Computed values

Formula; Space group; System; Method; Remark; Substitution energy [eV]
CoCu3Al4; P4/mmm, no. 123; Hg on the Al site (next to 6 Al and 8 Cu), 1 of 16 replaced; SOGGA; doubtful: it includes the strain energy of another functional's geometry; 0.52
AuCuAl; Ama2, no. 40; In on the Au site, 1 of 12 replaced; PET-OMat-S (machine-learned potential); -; 1.04